The reaction N-H* + Hf(MeCp)2Me(OMe) → N-Hf(MeCp)2(OMe)* + CH4 (Hf(MeCp)2Me(OMe) = methoxo(methyl)bis(methylcyclopentadienyl)hafnium) at a full inhibitor layer of acetic acid (bound by AcOH + NH2* → C2H3O2* + NH3; 4.3 per nm²), less one molecule per cell, on amorphous Si3N4 with 4.3 NH2 and 4.3 NH per nm² (1.16 nm² cell) was studied in r²SCAN+rVV10 (remark: a spectator ligand has slipped on or left its metal; one patch of a glass that a learned potential made; the slab has a lower form), where its atoms-in-molecules (AIM) charge of the reacting N atom at the transition state equals -2.12 e, its atoms-in-molecules (AIM) charge of the reacting H atom at the transition state equals 0.37 e, its atoms-in-molecules (AIM) charge of the reacting Hf atom at the transition state equals 2.37 e and its atoms-in-molecules (AIM) charge of the reacting C atom at the transition state equals -0.47 e.
Within HSE06-D3//r²SCAN+rVV10, O2 adsorbed on the clean, buckled-dimer Ge(100)-p(2×2) surface (coverage 0.78 per nm², reacted: split into 2 × O (on Ge), 1 O-O bond opened) (remark: the same calculation in r2SCAN+rVV10 missed its lab check; other products may be lower) is found to have an E_ads for reactive adsorption from the gas phase (negative if exothermic) of -4.87 eV.
Mo in Im-3m, cubic (stretched along [110], otherwise unconstrained) was studied in DFT-r2SCAN (remark: past the first instability in r2SCAN), where its elastic strain energy per atom under a tensile strain of 37.5% equals 1087.4 meV atom⁻¹.
GaMe adsorbed on α-cristobalite SiO2(101) with 4.9 single silanols per nm² (coverage 0.61 per nm², reacted: split into GaOH (with OH from the surface, unbound) and CH3 (on Si), 1 Ga-C bond opened) was studied in ωB97M-V//r²SCAN+rVV10 (remark: the same calculation in r2SCAN+rVV10 missed its lab check; other products may be lower), where its E_ads for reactive adsorption from the gas phase (negative if exothermic) equals -1.05 eV.
Within ωB97M-V/SMD//B3LYP-D4 with no outer waters, aqueous [Ni(C6H6O7)(H2O)3] (octahedral, triplet, ligand bound by 1 alcohol OH and 2 carboxyl O, protonated at carboxyl O and coordinated alcohol O; ligand, in any protonation state: citrate) is found to have a Wiberg bond order of the Ni–O(carboxyl) bond of 0.20, a Wiberg bond order from Ni to the ligand's alcohol OH of 0.15 and a Ni–O(water) Wiberg bond order of 0.15.
Within scalar-relativistic ωB97M-V, a single gas-phase pair of neutral N and Cs atoms (lowest electronic state obtained, classical binary collision, repulsive part of the potential only, energy in the centre-of-mass frame) (remark: not checked against measurements) is found to have a diffusion cross section at 100 eV of 3.13 Å², a diffusion cross section at 300 eV of 1.85 Å², a diffusion cross section at 1000 eV of 0.876 Å² and a diffusion cross section at 3000 eV of 0.391 Å².
Within DFT-HSE06, wz-AlN:Mg,Mo with 12.5% Mg and 4.17% Mo as percentages of all cation sites (σ = 0, single SQS configuration, Al40Mg6Mo2N48) (remark: not checked against measurements) is found to have a lattice constant a of 3.157 Å and a lattice parameter c of 4.991 Å.
gaseous ZnEtI (name: ethyliodozinc) was studied in ωB97M-V without VV10//ωB97X-D3(BJ) (remark: not checked against measurements), where its isotropic static electronic polarizability equals 13.2 Å³.
gaseous Ge(OH)(dmap) (name: (1-dimethylamino-2-propoxo)(hydroxo)germanium) was studied in ωB97M-V//ωB97X-D3(BJ) (remark: not checked against measurements; the ion is at best metastable; a dipole-bound anion wouldn't show in this basis), where its adiabatic EA with rearrangement of the anion equals -0.32 eV.
An O atom (bonded to 1 In and 2 Ga; 3.03 Å from the defect) at an O vacancy holding two H (charge +2; as one H on metal and a hydroxyl; the missing O was bonded to 2 In and 1 Zn; nearest metals In at 2.0 Å, Zn at 2.5 Å, Zn at 2.8 Å, Zn at 3.7 Å and Ga at 4.0 Å) in amorphous InGaZnO4 of low density (4.75 g/cm³) was studied in DFT-r2SCAN (remark: such values missed their lab check; a learned potential made the glass; includes a lasting rearrangement of the glass), where its ¹⁷O C_Q equals 4.58 MHz and its η (EFG) equals 0.28.
a vacancy of O at the 180° domain wall on (010) in polar orthorhombic (Pca21) HfO2 (with the tetragonal pattern reversed and the polar layers in register, which is locally Pbca, charge 0, defect at (0.25, 0.75, 0.25) of the non-polar parent's cell, 3-fold O site, one defect per 53 Å² of wall, wall moving with oxygen crossing the cation plane) was studied in r²SCAN on r²SCAN+rVV10 geometries (remark: not checked against measurements), where its energy barrier for the domain wall to step through the defect in the easier direction equals 0.763 eV, its E_b (wall step through the defect, harder direction) equals 0.821 eV, its overall energy barrier for the domain wall to pass the defect, easier direction equals 0.903 eV, its highest overall energy barrier for domain-wall motion past the defect in the harder direction equals 0.916 eV and its E_b of the pristine domain wall (same wall area) equals 0.856 eV.
A ruthenium interstitial in c-Si (charge -1, spin 1/2, about D2d symmetry, nucleus: Si with 4 Si at 2.35 to 2.36 Å, 4.51 Å from the atom with the most spin, mean of 8 alike) was studied in DD-PBE0 on HSE06 geometries (remark: the isotropic part lacks core polarization), where its isotropic part of the ²⁹Si hyperfine tensor equals -17.4 MHz and its anisotropic part b of the silicon-29 hyperfine interaction (where A∥ = a + 2b) equals -1.42 MHz.